DFT results

fluorinated (-111) surface of monoclinic HfO2 with 18.3 fluorine atoms per square nanometer, one impact of a neutral 50 eV Ar atom, incident along the normal, on a line that passes 1.14 Å from F 1.0 Å above the top and 1.30 Å from Hf 0.5 Å below the top, slab at 0 K by r2SCAN molecular dynamics (remark: one trajectory, not a mean) → energy of the most energetic F recoil in the target 9.48 eV